Y4Bi3Sb (#221) was studied in MACE-MPA-0 (machine-learned potential), where its B0 equals 53 GPa. GaAlO3 (#148) was studied in PBEsol, where its lattice parameter along the a axis equals 4.886 Å and its unit-cell parameter c equals 13.26 Å. Within HSE06@PBE, the (11-20) surface of ZnGaPS (#160) (7.6 Å thick) is found to have a computed band gap Eg of 2.85 eV. ordered InTe0.5Se0.5 (#160) was studied in LDA (remark: doubtful), where its isotropic shear modulus μ (Hill approximation) equals 15.05 GPa, its isotropic Young's modulus in the Voigt–Reuss–Hill (VRH) scheme equals 38.15 GPa, its elastic stiffness constant C11 equals 64.50 GPa, its elastic stiffness constant C12 equals 20.61 GPa, its elastic stiffness constant C13 equals 14.28 GPa and its elastic stiffness constant C33 equals 33.23 GPa. ordered Al0.75Ga0.25N (#221) was studied in CHGNet 0.3.0+D3(BJ) (machine-learned potential), where its AlN–GaN mixing energy (Fm-3m endmembers as reference) equals 24.39 meV per atom. Within PBEsol, Na4Ni2AlGaF14 (#12) (remark: not the ground state) is found to have a ΔEf of -2.61 eV atom⁻¹. Within rev-vdW-DF2, the (010) surface of Hf2Ti2CN (#65) (7.6 Å thick) is found to have a density of states within about 0.2 eV of the Fermi energy of 1.006 states/eV per atom. LaPd2Al2 (P4/nmm) was studied in PET-OMAD-S (machine-learned potential), where its ΔEf equals -0.83 eV atom⁻¹. Within PBEsol, ThPd2Si2 (#139) is found to have a density of states within about 0.4 eV of the Fermi energy of 0.486 states/eV per atom. A neutral Re vacancy (site 1 of 2) in Re (P63/mmc) (36-atom cell, from the pure elements) was studied in PET-MAD-S 1.6 (machine-learned potential), where its E_form equals 3.41 eV. Within rSCAN, an atomically thin sheet of ordered NbSe1.25S0.75 is found to have a work function φ of 5.87 eV. The (0001) surface of B6P (R-3m) (7.9 Å film) was studied in PBE, where its EA equals 4.26 eV.